First-principles data

Q: What does r2SCAN with semicore states give for an O atom (bonded to 1 In and 3 Zn at 1.88 to 2.17 Å) in amorphous InGaZnO4 of low density (5.24 g/cm³) (defect-free, quenched sample 1) (remark: such values missed their lab check; a learned potential made the glass)?
A: The ¹⁷O quadrupole coupling C_Q (eQV_zz/h) is 1.40 MHz.